DFT results

compound, space group, case, theory, cleaving energy [J m-2]
ScFeCl6, #146, "two-dimensional crystal, 1 ML", rev-vdW-DF2, 0.20
WSSe, P3m1, "sheet, 3 layers", PBE+D3(BJ), 0.61